Computed values

At the HSE level, a P(Si)-V(Hf) pair in hafnon (HfSiO4) (charge 0, spin 1/2, about C1 symmetry, nucleus: O with 1 Si at 1.63 Å and 2 Hf at 2.10 to 2.33 Å, 2.76 Å from the atom with the most spin) (remark: this charge is never the stable one) shows a ¹⁷O hyperfine coupling (Axx + Ayy + Azz)/3 of -6.23 MHz, a ¹⁷O dipolar hyperfine coupling T (A∥ = a_iso + 2T) of -5.52 MHz, a Voronoi spin population of the atom of 0.029 electrons, a s-orbital spin population in the atom's PAW sphere of 0.001 electrons and a p contribution to the site's PAW-sphere spin magnetisation of 0.026 electrons.
At the HISS level, a Si dangling bond (backed by two C and one N) with an added F near the nitrided SiO2/4H-SiC(11-20) interface (d = 0.7 Å into 4H-SiC from interface 1) (remark: one site in one model; shallow levels aren't counted; a lower structure may be missing) shows a q (stable for all EF in the 4H-SiC gap) of 0.00 e.